{"compound": "amorphous form of InGaZnO4", "system": "Ga atom (bonded to 5 O; 3.68 Å from the defect) at an O vacancy (charge 0; the missing O was bonded to 1 Ga and 3 Zn; nearest metals Ga at 1.5 Å, Zn at 1.5 Å, Zn at 2.6 Å, Zn at 2.7 Å and Ga at 3.6 Å)", "method": "r²SCAN", "remark": "not checked against measurements; a learned potential made the glass; with the core hole its sign may differ", "Ga 1s BE shift (initial state only) vs. mean Ga BE of the defect-free film [eV]": 0.03, "initial-state chemical shift of the Ga 1s XPS binding energy from the same atom's defect-free value [eV]": 0.12}